{"compound": "4H-silicon carbide", "space_group": "P63mc", "method": "GFN1-xTB (tight binding)", "min. optical phonon freq. at Γ (imag. as negative) [1/cm]": 168.7}